Calculated properties

compound & space group & case & functional & remark & result \\
\hline
the reaction TiCpCl3* → TiCl3* + (Cp)* on Al-terminated Al3Ti(110) precovered with 17.1 H per nm² & - & 1.4 nm² cell & rev-vdW-DF2 & this method missed its lab check on clean surfaces' barriers; the layer rearranges into a higher form than its reference, and a lower one may exist; the search may have missed a lower arrangement of the layer; the path may rise further; only an estimate, as no saddle converged & activation energy from the adsorbed reactant 1.32 eV \\
F diffusion along the coincidence interface of Ir(111) with Ti-terminated TiN(111) & - & matched at 16:13 surface cells, rotated by 13.9°, TiN strained by 0.8% and 0.8% & r2SCAN meta-GGA & this method missed its lab check; an idealized interface; metastable, as the host can rebuild around the defect & change in diffusion activation energy from bulk to boundary (direction of lowest activation energy) -0.72 eV; ΔQ + E$_{seg}$ for the direction of lowest activation energy, with ΔQ = Q$_{gb}$ − Q$_{bulk}$ -3.73 eV \\
m-HfO$_2$ & - & Nb substituting for Hf (Nb$_\text{Hf}$), global-minimum configuration found for each charge state & HSE06 hybrid DFT & not checked against measurements & relaxation volume in charge state 0 -1.5 Å3 \\
monoclinic ZrO$_2$ & - & Sc–Sc complex (Sc$_\text{Zr}$–Sc$_\text{Zr}$), global-minimum configuration found for each charge state & r2SCAN meta-GGA & not checked against measurements & relaxation volume in charge state 0 -1.4 Å3; formation energy sensitivity to equibiaxial tensile strain in the (001) plane for the defect with charge 0, ∂E$_{form}$/∂ε -1 meV/%; ∂E$_{form}$/∂ε for [100] uniaxial loading with free lateral relaxation, tensile strain positive, charge 0 -15 meV/% \\
H2 adsorbed on Si-terminated TaSi2(10-12) precovered with 5.2 Cl per nm² & - & 1.53 nm² cell & r2SCAN+rVV10//rev-vdW-DF2 & a rough estimate, and no saddle & penetration energy of the molecule through the preadsorbed layer vs. gas phase 0.19 eV \\
Al(CH$_3$)$_2$Cl* → Al(CH$_3$)$_2$* + Cl* on η2-CuAl(001) (Al/Cu-terminated, axis convention b < c < a) & - & - & harmonic transition-state theory on rev-vdW-DF2 & this method missed its lab check on barriers & log₁₀ of the forward rate constant k$_f$ (s⁻¹) at 200 °C 8.4; log₁₀ of the forward rate constant k$_f$ (s⁻¹) at 300 °C 9.2; log₁₀ of the forward rate constant k$_f$ (s⁻¹) at 400 °C 9.8; log10 k$_b$ (s⁻¹ per site, unit coverages) at 300 °C 10.1; log₁₀ of the surface reaction probability per collision from the gas phase at 300 °C 0.0 \\
Zn$_2$SnO$_4$ (P$_{4122}$) doped with 1.5×10^21 cm^-3 Ce on Zn sites (6.25% substitution) & - & ordered array of neutral impurities, 4 nearest-neighbor O, pure host's r2SCAN lattice, local symmetry 2, spin-orbit coupling neglected & LAK on r2SCAN geometries & not checked against measurements & Ce share of the CB edge 1.2 %; exchange splitting of the conduction band minimum (minority minus majority spin) 0.012 eV \\
the reaction HCOOH* → HCOO* + H* on Ir(211) precovered with 12.8 F per nm² & - & 1.09 nm² cell & harmonic transition-state theory on optB88-vdW//rev-vdW-DF2 & the same calculation in rev-vdW-DF2 missed its lab check on clean surfaces' barriers; the barrier may be too high, as the path starts above the reactants' lowest state; the layer rearranges into a higher form than its reference, and a lower one may exist & log₁₀ of the forward rate constant k$_f$ (s⁻¹) at 200 °C -6.9; log₁₀ of the forward rate constant k$_f$ (s⁻¹) at 300 °C -3.5; log₁₀ of the forward rate constant k$_f$ (s⁻¹) at 400 °C -1.0; log10 k$_b$ (s⁻¹ per site, unit coverages) at 300 °C 3.6; decadic logarithm of the reactive sticking coefficient at 300 °C in the absence of blocking by the layer -10.8 \\
MoSi$_2$(001)/Pca2_1-HfO$_2$(001)/MoSi$_2$(001) junction in short circuit with Si termination of both electrodes & - & 8 cation planes thick, tetragonal MoSi2 strained to fit the film, abrupt single-domain model, polarization counted from cubic fluorite, polarized from bottom to top, with one O moved from the film's outermost layer into the electrode at the bottom interface, one per 52 Å², neutral cell & LDA on r2SCAN+rVV10 geometries & the same calculation in r2SCAN+rVV10 missed its lab check & total-energy change for uptake of that oxygen atom by the electrode 3.42 eV \\
wurtzite GaN & - & Fe–Be complex (Fe$_\text{Ga}$–Be$_\text{Ga}$), charge -1, spin 5/2, about C1 symmetry, nucleus: Ga with 4 N at 1.94 to 1.96 Å, 3.21 Å from the atom with the most spin, mean of 2 alike & r2SCAN on HSE06 geometries & - & ⁶⁹Ga quadrupole coupling constant 2.55 MHz; Voronoi spin population of the atom 0.009 electrons \\
ZrN & #225 & Cr impurity, element-rich limits at μ$_i$ = μ$_i$(pure element) or where a vacancy formation energy reaches zero, other compounds neglected & r2SCAN meta-GGA & not checked against measurements & Zr-rich equilibrium activation enthalpy of interstitial diffusion, with its most stable site as the zero of energy 5.79 eV; N-rich equilibrium activation enthalpy of interstitial diffusion, with its most stable site as the zero of energy 8.00 eV \\
gaseous ZrF4(thf) & - & name: tetrafluoro(tetrahydrofuran)zirconium & binary-encounter-Bethe (BEB) theory on G0W0 levels//ωB97X-D3(BJ) & not checked against measurements & total electron ionization cross section at 12 eV 0.0285 Å²; total electron ionization cross section at 15 eV 0.731 Å²; total electron ionization cross section at 20 eV 4.42 Å²; total electron ionization cross section at 30 eV 10.8 Å²; total electron ionization cross section at 50 eV 17.1 Å²; total electron ionization cross section at 70 eV 19.4 Å² \\